Relaxed structures from a DFT study of these cases:
- C on O's site with added H near the interface of amorphous HfO2 on amorphous In3GaZn2O8
- C on O's site near the interface of amorphous HfO2 on amorphous In3GaZn2O8

They can include metastable forms and reference structures, such as a clean host or a free molecule. Learned potentials proposed many of the starting structures, and made any amorphous part.

A periodic cell (CGa10HHf40In30O159Zn20, charge +1), relaxed in r2SCAN:
261
Lattice="11 0 0 0 11 0 0 0 26.6804" pbc="T T T"
O 4.34 5.74 0.329
In 1.727 9.262 0.279
O 5.078 0.008 0.522
Ga 0.837 4.088 0.75
O 3.472 8.26 0.728
O 10.505 5.395 0.905
In 9.626 1.835 0.959
Zn 5.059 1.884 1.069
O 0.409 7.783 1.134
O 6.981 5.304 1.429
Zn 6.905 7.399 1.435
O 7.428 9.645 1.48
O 8.855 7.339 1.596
In 9.616 9.391 1.804
O 0.567 2.621 1.915
O 0.699 10.207 1.917
In 1.857 0.955 2.021
O 1.931 5.042 2.005
In 4.851 9.501 1.963
In 3.649 6.495 2.11
Zn 7.217 0.418 2.251
In 8.867 5.256 2.315
O 3.551 2.167 2.383
Ga 0.725 6.452 2.413
O 9.23 0.405 2.489
O 6.387 2.26 2.526
Zn 5.92 4.114 2.471
O 9.109 3.191 2.734
O 5.373 7.602 2.764
O 3.125 10.409 2.948
Zn 3.007 3.782 3.305
O 2.112 7.327 3.306
O 4.574 5.007 3.471
O 5.797 10.697 3.526
O 10.504 5.876 3.664
In 1.543 9.239 3.725
Zn 4.29 0.888 3.769
O 10.268 9.072 3.896
Zn 7.746 2.398 3.96
In 10.95 3.406 3.953
O 0.672 1.274 4.224
O 7.87 5.607 4.213
In 9.944 0.113 4.526
In 5.756 6.566 4.651
In 9.231 7.352 4.653
O 1.827 3.846 4.82
O 7.274 8.072 4.879
O 8.008 0.673 4.957
In 6.649 9.931 5.306
O 3.506 1.401 5.401
O 6.999 3.057 5.649
O 9.725 3.603 5.608
O 3.833 6.869 5.704
Ga 8.022 4.621 5.819
O 1.839 9.187 5.787
In 1.533 1.345 6.163
In 2.584 5.231 6.195
O 6.263 5.46 6.329
O 4.723 9.709 6.281
O 10.704 0.06 6.514
O 9.857 7.95 6.537
Ga 3.378 8.438 6.514
Ga 4.233 0.428 6.789
Zn 5.427 3.545 6.807
In 7.585 1.425 6.97
Zn 0.286 9.173 6.952
O 7.446 10.346 7.2
O 0.899 5.531 7.324
O 5.526 1.538 7.406
O 8.753 5.31 7.406
O 3.754 4.157 7.474
In 10.484 3.957 7.628
O 2.691 0.392 7.767
O 0.812 2.298 7.908
Ga 9.037 7.068 7.883
O 9.043 2.306 8.095
Zn 6.397 5.965 8.157
O 2.927 8.126 8.319
In 10.296 0.556 8.543
O 6.293 4 8.723
O 7.435 7.559 8.668
Zn 1.178 6.498 8.94
O 0.506 9.711 8.868
In 6.983 9.638 9.062
O 10.266 7.003 9.255
In 2.62 10.007 9.342
Zn 5.365 1.231 9.415
Zn 2.048 2.062 9.365
In 4.332 4.378 9.529
O 4.858 10.304 9.541
O 7.241 1.174 9.67
O 9.045 9.975 9.707
In 7.978 3.368 9.762
O 10.095 4.199 9.775
O 5.24 6.351 9.794
O 3.943 2.39 9.87
O 2.574 5.502 10.016
Ga 10.488 8.727 10.243
In 3.524 7.369 10.263
O 10.393 1.169 10.51
O 2.252 0.472 10.723
O 1.258 7.709 10.663
O 7.94 5.248 10.845
Ga 9.702 5.853 10.768
In 6.946 7.018 11.02
O 6.574 9.058 11.094
In 8.476 0.516 11.192
O 1.615 2.942 11.185
O 9.122 7.618 11.38
O 3.447 8.999 11.531
In 10.554 3.012 11.587
Ga 5.047 10.011 11.554
Zn 0.705 0.351 11.831
O 8.461 2.654 11.786
In 3.516 1.888 11.896
In 1.961 4.835 11.943
O 4.038 4.122 12.047
O 10.933 9.584 12.023
O 5.354 0.786 12.092
O 10.816 5.181 12.165
O 5.738 6.683 12.735
In 1.554 8.254 12.682
O 8.123 10.661 13.008
H 5.432 2.95 13.128
In 9.292 8.757 13.119
O 10.837 1.493 13.17
Ga 4.502 5.462 13.189
O 2.781 6.45 13.205
Zn 7.944 3.277 13.529
O 2.678 1.007 13.603
O 5.218 9.841 13.627
O 10.886 7.409 13.801
O 1.27 3.929 13.906
C 6.074 2.798 13.984
Zn 5.984 8.08 14.04
Hf 6.475 0.414 14.101
O 7.867 8.037 14.337
O 9.154 4.448 14.437
Hf 10.97 5.505 14.355
Zn 3.442 10.365 14.363
O 2.317 8.742 14.628
Hf 1.234 2.058 14.665
Zn 9.857 0.698 14.752
O 5.317 2.02 15.001
O 4.4 5.337 15.036
O 8.112 0.552 15.375
Hf 3.148 7.061 15.44
O 0.53 10.92 15.381
Zn 8.368 6.819 15.644
O 10.52 2.439 15.704
O 4.931 8.022 15.707
O 1.51 5.897 15.824
Hf 5.809 4.063 15.881
O 2.518 2.409 16.213
O 10.016 5.934 16.211
O 5.887 10.861 16.171
O 3.144 10.743 16.306
O 6.972 5.569 16.375
O 7.463 2.885 16.478
Hf 9.288 3.851 16.491
Hf 1.386 9.765 16.717
Hf 4.356 1.248 16.872
O 7.655 7.983 17.14
Hf 5.837 9.011 17.217
Hf 7.786 0.97 17.317
O 4.656 3.411 17.347
O 2.493 7.861 17.281
O 10.801 8.3 17.382
O 0.161 4.156 17.613
Hf 0.651 6.42 17.64
O 9.498 10.744 17.662
Hf 2.033 3.344 17.906
O 9.269 2.151 18.237
O 8.665 4.746 18.222
O 5.948 1.321 18.335
Hf 7.123 6.108 18.381
O 5.33 7.461 18.45
Hf 9.07 8.873 18.37
O 4.512 9.967 18.532
O 7.248 10.101 18.539
O 1.299 10.71 18.487
O 3.375 1.88 18.657
O 2.212 5.207 18.71
O 0.919 2.182 19.136
Hf 10.497 0.624 19.242
O 5.983 4.855 19.276
Hf 3.657 8.207 19.433
Hf 5.265 3.043 19.47
Hf 10.071 3.738 19.465
O 10.712 5.921 19.511
O 8.38 7.255 19.543
O 1.536 7.776 19.775
O 10.036 9.556 20.015
Hf 2.516 0.72 20.117
Hf 5.921 10.756 20.057
O 6.852 2.49 20.516
Hf 1.558 5.826 20.642
O 4.533 1.089 20.742
O 9.835 1.996 20.713
O 8.713 4.553 20.73
O 3.663 6.602 20.661
O 2.739 9.769 20.768
O 5.093 9.077 20.92
O 0.65 0.236 21.018
O 4.303 3.732 21.143
O 0.495 4.041 21.055
Hf 9.322 6.384 21.176
Hf 0.725 9.122 21.216
O 7.34 10.694 21.414
O 2.311 1.974 21.733
O 0.127 7.022 21.894
Hf 7.523 3.518 22.024
Hf 0.325 2.182 22.106
O 8.054 7.638 22.124
Hf 4.412 5.529 22.241
O 6.426 5.23 22.39
O 2.276 5.675 22.537
Hf 3.92 9.171 22.626
Hf 4.166 2.185 22.669
Hf 8.218 9.557 22.69
O 1.98 8.601 22.842
O 10.235 9.43 22.808
O 4.204 0.07 23.129
O 8.866 5.373 23.093
O 6.209 2.39 23.261
O 8.926 2.627 23.293
O 4.821 7.397 23.284
O 4.041 4.077 23.628
O 0.612 0.697 23.738
O 0.461 3.28 23.832
Hf 7.27 6.608 23.822
Hf 1.359 6.894 23.836
O 7.278 8.671 24.282
O 8.627 10.94 24.274
O 3.229 1.868 24.578
Hf 9.743 4.219 24.563
Hf 7.532 1.721 24.696
Hf 10.52 10.266 24.709
O 6.142 0.208 24.931
O 10.939 5.93 24.907
O 3.765 9.22 24.866
O 5.761 5.803 25.002
O 2.811 6.317 25.051
Hf 4.135 0.143 25.278
Hf 1.188 1.904 25.289
O 0.596 8.519 25.251
O 8.058 3.523 25.506
O 8.411 6.279 25.504
Hf 3.865 4.314 25.601
Hf 4.491 7.389 25.601
Hf 7.283 9.9 26.089
O 10.854 0.574 26.221
O 10.607 3.124 26.202
O 9.295 9.158 26.226
O 5.309 3.142 26.334
O 2.175 3.524 26.296
Zn 6.759 4.691 26.306
Hf 10.038 7.127 26.361
O 2.39 0.32 26.517
O 6.044 8.294 26.569
O 7.924 0.971 26.662

A periodic cell (CGa10HHf40In30O159Zn20, charge +1), relaxed in r2SCAN:
261
Lattice="11 0 0 0 11 0 0 0 26.6804" pbc="T T T"
O 4.35 5.734 0.336
In 1.727 9.249 0.272
O 5.073 0.001 0.519
O 3.475 8.254 0.737
Ga 0.839 4.082 0.751
In 9.626 1.833 0.949
O 10.511 5.394 0.915
Zn 5.057 1.871 1.07
O 0.402 7.785 1.14
O 6.999 5.295 1.431
Zn 6.905 7.385 1.424
O 7.413 9.643 1.482
O 8.852 7.335 1.595
In 9.614 9.384 1.789
O 0.578 2.617 1.921
O 0.702 10.213 1.912
In 1.874 0.958 1.994
O 1.942 5.049 1.992
In 4.869 9.5 1.966
In 3.657 6.501 2.117
Zn 7.213 0.414 2.254
In 8.88 5.259 2.331
O 3.566 2.164 2.409
Zn 5.906 4.115 2.445
Ga 0.73 6.449 2.413
O 9.23 0.402 2.469
O 6.409 2.267 2.5
O 9.141 3.198 2.763
O 5.389 7.602 2.768
O 3.136 10.411 2.931
Zn 3.017 3.796 3.298
O 2.113 7.327 3.313
O 4.594 5.015 3.479
O 5.796 10.704 3.55
O 10.513 5.888 3.676
In 1.549 9.244 3.7
Zn 4.263 0.868 3.8
Zn 7.741 2.433 3.931
O 10.268 9.079 3.884
In 10.982 3.4 3.985
O 0.697 1.282 4.238
O 7.898 5.629 4.237
In 9.963 0.123 4.483
In 5.772 6.581 4.662
In 9.242 7.373 4.66
O 1.85 3.918 4.807
O 8.018 0.682 4.918
O 7.287 8.092 4.908
In 6.652 9.944 5.334
O 3.499 1.355 5.455
O 7.038 3.115 5.633
O 9.775 3.602 5.669
O 3.843 6.911 5.683
Ga 8.088 4.658 5.845
O 1.866 9.316 5.758
In 1.543 1.201 6.195
In 2.607 5.269 6.203
O 4.755 9.709 6.339
O 6.319 5.518 6.367
O 10.67 0.058 6.493
O 9.909 7.947 6.541
Ga 3.361 8.469 6.523
Ga 4.257 0.419 6.848
Zn 5.5 3.624 6.845
In 7.661 1.465 6.868
Zn 0.326 9.183 6.951
O 7.448 10.406 7.242
O 5.588 1.58 7.356
O 8.831 5.321 7.433
O 3.809 4.215 7.488
O 1.023 5.547 7.468
In 10.581 3.992 7.668
O 2.76 0.338 7.901
O 0.848 2.27 7.899
Ga 9.172 7.054 7.926
O 8.996 2.269 8.175
Zn 6.392 6.075 8.18
O 2.859 8.107 8.267
In 10.339 0.591 8.53
O 7.566 7.557 8.749
O 6.34 4.103 8.779
O 0.488 9.764 8.842
Zn 1.494 6.728 8.97
In 7.045 9.624 9.106
Zn 5.396 1.305 9.277
Zn 2.187 1.946 9.296
O 10.438 7.045 9.275
In 4.324 4.491 9.525
In 2.631 9.8 9.517
O 5.046 10.393 9.627
O 9.033 10.102 9.73
In 8.009 3.4 9.794
O 10.079 4.262 9.765
O 5.298 6.452 9.844
O 4.03 2.471 9.898
O 7.086 1.412 10.181
O 2.678 5.66 10.25
Ga 10.515 8.81 10.24
O 10.553 1.213 10.473
O 2.365 0.48 10.721
O 1.359 8.054 10.703
Ga 9.829 5.92 10.764
O 1.733 3.035 11.141
O 8.046 5.253 11.145
In 7.014 7.039 11.053
In 3.768 7.209 11.13
O 6.709 9.094 11.223
In 8.698 0.589 11.29
O 9.171 7.675 11.314
H 6.162 1.37 11.469
In 10.721 3.065 11.538
O 3.571 9.183 11.575
Ga 5.191 10.099 11.574
Zn 0.827 0.37 11.84
O 8.693 2.715 11.755
In 3.505 1.991 11.922
O 10.784 9.717 12.036
O 5.523 1.014 12.189
O 4.088 4.087 12.226
In 2.079 4.833 12.158
O 10.92 5.284 12.153
O 5.378 6.825 12.578
In 1.316 8.352 12.786
Zn 8.05 4.079 12.882
O 10.847 1.478 13.112
In 9.112 8.826 13.076
O 8.148 10.804 13.118
O 2.595 6.636 13.195
Ga 5.05 5.163 13.377
O 2.622 1.031 13.558
O 5.219 10.003 13.613
O 1.199 3.928 13.948
C 6.483 3.968 13.885
O 10.676 7.531 13.864
Zn 5.843 8.161 13.975
O 7.693 7.792 14.08
Zn 3.354 10.392 14.338
Hf 6.394 0.518 14.355
O 9.167 4.655 14.375
Hf 10.96 5.611 14.36
Zn 9.727 0.704 14.619
Hf 1.117 2.029 14.694
O 2.206 8.811 14.655
O 4.292 5.371 15.106
O 5.147 1.972 15.157
Hf 3.115 7.049 15.377
O 0.428 10.96 15.388
O 8.066 0.5 15.497
Zn 8.31 6.781 15.537
O 10.335 2.457 15.597
O 4.876 8.072 15.648
O 1.46 5.95 15.805
Hf 5.72 3.923 15.97
O 9.982 5.973 16.237
O 5.806 10.773 16.174
O 2.373 2.29 16.251
O 6.991 5.453 16.302
O 3.075 10.683 16.293
Hf 9.197 3.903 16.411
O 7.399 2.843 16.557
Hf 1.299 9.755 16.693
Hf 4.256 1.16 16.895
O 7.635 7.947 17.064
Hf 5.803 8.947 17.219
O 2.476 7.849 17.288
Hf 7.783 0.97 17.424
O 4.397 3.409 17.403
O 10.775 8.295 17.389
O 0.139 4.119 17.555
Hf 0.629 6.407 17.646
O 9.478 10.707 17.711
Hf 2.047 3.314 17.916
O 8.653 4.706 18.204
O 5.891 1.281 18.338
O 9.251 2.107 18.282
Hf 7.109 6.051 18.309
O 5.291 7.395 18.412
Hf 9.036 8.832 18.366
O 4.476 9.917 18.526
O 7.207 10.049 18.535
O 1.269 10.683 18.496
O 3.321 1.808 18.703
O 2.159 5.203 18.715
O 5.96 4.769 19.14
O 0.884 2.172 19.151
Hf 10.486 0.59 19.267
Hf 10.073 3.706 19.43
Hf 3.588 8.156 19.379
Hf 5.198 2.99 19.469
O 10.675 5.891 19.506
O 8.325 7.205 19.508
O 1.488 7.737 19.762
O 9.999 9.485 20.032
Hf 2.483 0.669 20.149
Hf 5.881 10.701 20.063
O 6.814 2.474 20.506
Hf 1.525 5.794 20.644
O 9.814 1.971 20.731
O 8.7 4.517 20.711
O 3.632 6.58 20.654
O 4.512 1.048 20.763
O 2.712 9.71 20.759
O 5.072 9.038 20.917
O 0.62 0.193 21.041
O 4.274 3.715 21.138
O 0.473 4.02 21.058
Hf 9.291 6.352 21.147
Hf 0.691 9.074 21.218
O 7.325 10.669 21.398
O 2.29 1.945 21.749
O 0.097 6.989 21.893
Hf 7.51 3.49 22.003
Hf 0.301 2.167 22.108
O 8.034 7.619 22.106
Hf 4.391 5.512 22.235
O 6.409 5.209 22.363
O 2.259 5.649 22.541
Hf 3.898 9.137 22.61
Hf 4.15 2.16 22.671
Hf 8.206 9.534 22.677
O 1.958 8.569 22.845
O 10.22 9.4 22.82
O 4.182 0.036 23.129
O 8.849 5.353 23.082
O 6.196 2.37 23.258
O 8.914 2.609 23.293
O 4.801 7.372 23.283
O 4.033 4.059 23.629
O 0.598 0.682 23.743
O 0.446 3.267 23.835
Hf 7.259 6.588 23.805
Hf 1.349 6.867 23.838
O 7.269 8.65 24.272
O 8.613 10.921 24.269
O 3.221 1.846 24.576
Hf 9.726 4.208 24.557
Hf 7.523 1.708 24.689
Hf 10.507 10.251 24.707
O 6.13 0.191 24.925
O 10.929 5.91 24.913
O 3.744 9.196 24.871
O 5.756 5.787 24.996
O 2.804 6.298 25.061
Hf 4.125 0.119 25.271
Hf 1.177 1.895 25.284
O 0.582 8.501 25.257
O 8.051 3.506 25.508
O 8.406 6.265 25.495
Hf 3.862 4.308 25.602
Hf 4.487 7.376 25.601
Hf 7.276 9.89 26.081
O 10.846 0.567 26.22
O 10.603 3.124 26.207
O 9.285 9.148 26.227
O 5.303 3.142 26.348
O 2.175 3.507 26.298
Zn 6.761 4.687 26.305
Hf 10.033 7.114 26.36
O 2.386 0.31 26.518
O 6.042 8.283 26.564
O 7.921 0.959 26.655

A periodic cell (CGa10HHf40In30O159Zn20, charge +1), relaxed in r2SCAN:
261
Lattice="11 0 0 0 11 0 0 0 26.6804" pbc="T T T"
O 4.327 5.767 0.325
In 1.721 9.278 0.28
O 5.087 0.013 0.512
O 3.47 8.281 0.727
Ga 0.824 4.108 0.758
O 10.486 5.408 0.9
In 9.617 1.851 0.977
Zn 5.075 1.883 1.095
O 0.403 7.797 1.13
O 6.995 5.314 1.432
Zn 6.895 7.403 1.436
O 7.406 9.675 1.493
O 8.844 7.355 1.581
In 9.601 9.399 1.808
O 0.575 2.632 1.921
O 0.686 10.227 1.907
In 1.864 0.97 2.017
O 1.931 5.071 1.988
In 4.856 9.518 1.971
In 3.654 6.517 2.122
Zn 7.213 0.42 2.33
In 8.876 5.265 2.34
O 3.569 2.164 2.419
Ga 0.727 6.474 2.418
O 9.224 0.413 2.491
O 6.421 2.272 2.534
Zn 5.938 4.117 2.469
O 9.129 3.198 2.763
O 5.378 7.617 2.764
O 3.12 10.42 2.929
Zn 3.026 3.808 3.284
O 2.111 7.355 3.298
O 4.599 5.021 3.459
O 5.771 10.706 3.557
O 10.498 5.917 3.663
In 1.526 9.262 3.705
Zn 4.241 0.87 3.834
O 10.253 9.078 3.894
Zn 7.754 2.432 3.998
In 10.99 3.38 3.984
O 0.692 1.254 4.243
O 7.878 5.594 4.244
In 9.933 0.119 4.518
In 5.767 6.561 4.667
In 9.229 7.359 4.677
O 1.857 3.924 4.78
O 7.277 8.08 4.86
O 7.995 0.673 4.962
In 6.632 9.924 5.326
O 3.492 1.317 5.498
O 9.774 3.615 5.629
O 7.039 3.065 5.71
O 3.829 6.879 5.657
O 1.851 9.294 5.755
Ga 8.07 4.624 5.866
In 1.538 1.122 6.212
In 2.61 5.234 6.214
O 4.739 9.673 6.329
O 6.308 5.489 6.371
Ga 3.349 8.434 6.505
O 10.668 10.996 6.498
O 9.894 7.886 6.564
Ga 4.245 0.37 6.905
Zn 5.484 3.549 6.879
In 7.612 1.389 6.999
Zn 0.318 9.12 6.957
O 7.457 10.306 7.212
O 5.549 1.529 7.421
O 0.995 5.491 7.444
O 3.816 4.204 7.506
O 8.816 5.253 7.462
In 10.576 3.928 7.653
O 2.721 0.258 7.911
O 0.857 2.213 7.905
Ga 9.16 6.985 7.95
O 9.094 2.283 8.086
Zn 6.351 6.008 8.188
O 2.832 8.04 8.235
In 10.327 0.531 8.525
O 6.327 4.041 8.818
O 7.548 7.468 8.766
O 0.488 9.707 8.839
Zn 1.467 6.677 8.94
In 7.018 9.556 9.075
Zn 2.149 1.855 9.324
O 10.429 6.962 9.297
Zn 5.415 1.222 9.427
In 2.622 9.72 9.51
In 4.291 4.408 9.561
O 4.971 10.277 9.566
O 7.289 1.178 9.666
O 9.042 9.953 9.705
In 8.018 3.325 9.761
O 10.048 4.202 9.798
O 3.992 2.376 9.869
O 5.276 6.368 9.855
O 2.626 5.624 10.207
Ga 10.514 8.736 10.23
O 10.476 1.113 10.488
O 1.365 8.01 10.691
O 2.339 0.368 10.766
Ga 9.792 5.838 10.806
In 7.013 6.951 11.045
In 3.77 7.118 11.132
In 8.55 0.493 11.17
O 1.658 2.897 11.153
O 6.645 8.989 11.171
O 8.017 5.154 11.267
O 9.165 7.587 11.328
In 10.63 2.954 11.547
Ga 5.154 10.042 11.52
O 8.569 2.587 11.735
O 3.569 9.07 11.659
Zn 0.758 0.32 11.825
In 3.554 1.867 11.898
O 3.975 4.075 12.025
O 5.456 0.803 12.116
In 1.991 4.751 12.065
O 10.796 9.64 12.05
O 10.882 5.183 12.195
H 6.045 3.113 12.474
O 5.389 6.643 12.599
In 1.369 8.326 12.769
Zn 8.102 3.993 13.045
O 8.101 10.664 12.991
In 9.153 8.748 13.073
O 10.898 1.462 13.172
O 2.534 6.528 13.232
Ga 4.948 4.967 13.299
C 6.258 3.455 13.488
O 2.766 1.041 13.655
O 5.276 9.842 13.707
O 10.732 7.482 13.875
O 1.3 3.894 13.988
Zn 5.866 7.992 13.971
Hf 6.487 0.401 14.069
O 7.73 7.71 14.066
Zn 3.441 10.325 14.326
O 5.782 2.35 14.38
O 9.286 4.572 14.431
Hf 0.049 5.575 14.376
O 2.254 8.754 14.648
Zn 9.821 0.72 14.721
Hf 1.245 2.004 14.7
O 4.347 5.292 15.057
Hf 3.13 6.997 15.349
O 8.109 0.379 15.397
O 0.508 10.932 15.38
Zn 8.384 6.785 15.551
O 10.482 2.424 15.698
O 4.891 8.01 15.668
Hf 5.864 3.94 15.785
O 1.523 5.88 15.882
O 5.79 0.105 16.14
O 6.996 5.506 16.277
O 10.037 5.986 16.254
O 3.124 10.622 16.264
O 2.452 2.247 16.354
O 7.523 2.829 16.38
Hf 9.296 3.877 16.432
Hf 1.341 9.745 16.699
O 7.609 7.995 17.019
Hf 4.208 1.027 17.164
O 4.788 3.113 17.16
Hf 5.788 9.039 17.155
Hf 7.764 0.973 17.306
O 2.469 7.855 17.288
O 10.769 8.329 17.381
O 0.086 4.144 17.632
Hf 0.642 6.469 17.667
O 9.461 10.747 17.682
Hf 1.918 3.33 17.938
O 8.59 4.717 18.194
O 9.221 2.133 18.271
Hf 7.102 6.099 18.258
Hf 9.014 8.871 18.336
O 5.287 7.6 18.412
O 5.993 1.301 18.476
O 7.183 10.061 18.48
O 4.43 10.154 18.461
O 1.297 10.742 18.477
O 2.168 5.186 18.734
O 3.353 2.037 18.828
O 5.817 4.902 19.03
O 0.862 2.174 19.177
Hf 10.457 0.616 19.26
Hf 3.571 8.244 19.406
Hf 5.261 3.078 19.46
Hf 9.983 3.731 19.469
O 10.66 5.932 19.501
O 8.315 7.252 19.477
O 1.473 7.774 19.747
O 9.995 9.533 20
Hf 5.914 10.78 20.07
Hf 2.473 0.75 20.185
O 6.823 2.638 20.553
Hf 1.502 5.823 20.641
O 3.618 6.654 20.634
O 9.784 1.997 20.732
O 8.648 4.598 20.709
O 4.519 1.081 20.796
O 2.69 9.769 20.752
O 5.039 9.111 20.867
O 0.607 0.238 21.042
O 4.296 3.773 21.139
O 0.427 4.055 21.06
Hf 9.274 6.418 21.137
Hf 0.677 9.12 21.216
O 7.357 10.735 21.389
O 2.272 2.003 21.774
O 0.084 7.037 21.885
Hf 0.263 2.206 22.133
Hf 7.512 3.596 22.088
O 8.027 7.674 22.103
Hf 4.37 5.562 22.228
O 6.387 5.291 22.377
O 2.244 5.696 22.524
Hf 3.891 9.187 22.614
Hf 4.158 2.216 22.674
Hf 8.208 9.587 22.686
O 1.955 8.615 22.833
O 10.218 9.443 22.812
O 4.174 0.083 23.136
O 8.822 5.376 23.079
O 6.2 2.428 23.277
O 8.945 2.649 23.303
O 4.799 7.43 23.265
O 4.027 4.114 23.626
O 0.587 0.724 23.746
O 0.453 3.313 23.845
Hf 7.245 6.648 23.82
Hf 1.34 6.915 23.841
O 7.263 8.704 24.272
O 8.621 10.966 24.262
O 3.229 1.899 24.585
Hf 9.73 4.251 24.578
Hf 7.534 1.737 24.702
Hf 10.504 10.288 24.722
O 6.132 0.235 24.921
O 10.922 5.955 24.906
O 3.743 9.238 24.864
O 5.749 5.834 25
O 2.798 6.34 25.041
Hf 4.124 0.162 25.278
Hf 1.176 1.928 25.294
O 0.581 8.541 25.251
O 8.031 3.556 25.489
O 8.402 6.304 25.485
Hf 3.853 4.332 25.607
Hf 4.474 7.415 25.611
Hf 7.261 9.932 26.103
O 10.848 0.592 26.228
O 10.586 3.139 26.209
O 9.274 9.184 26.228
O 2.158 3.548 26.296
Zn 6.74 4.717 26.31
O 5.287 3.171 26.37
Hf 10.019 7.149 26.369
O 2.387 0.343 26.518
O 7.927 0.996 26.648
O 6.044 8.307 26.563
